Computed values

Se4S5 (space group C2) by r2SCAN+rVV10 → total magnetic moment per atom 0.00 μ_B/atom
SrY2O4 (space group Pnma) by r²SCAN → ρ 5.34 g/cm³, energy of cohesion 6.68 eV/atom; vs expt.: density = 5.28 g/cm³ (ceramic, 298 K, bulk density of sintered sample, 98.8% dense)